- Ca2MgAu3 in P-3m1: r2SCAN σ_abs/V for a small spherical nanoparticle in water at λ = 400–700 nm 37 μm²/μm³, σ_abs/V for a small spherical nanoparticle in water at λ = 700–1350 nm 3.0 μm²/μm³
- Y8Si3PTe4 in R-3m: r²SCAN+rVV10 σ_abs/V for a small spherical nanoparticle in water at λ = 400–700 nm 14 μm²/μm³, σ_abs/V for a small spherical nanoparticle in water at λ = 700–1350 nm 4.7 μm²/μm³
- PtAu2In6 in Immm: r2SCAN σ_abs/V for a small spherical nanoparticle in water at λ = 400–700 nm 13 μm²/μm³, σ_abs/V for a small spherical nanoparticle in water at λ = 700–1350 nm 3.8 μm²/μm³
- CrMnFeSi in F-43m: r2SCAN σ_abs/V for a small spherical nanoparticle in water at λ = 400–700 nm 6.1 μm²/μm³, σ_abs/V for a small spherical nanoparticle in water at λ = 700–1350 nm 2.6 μm²/μm³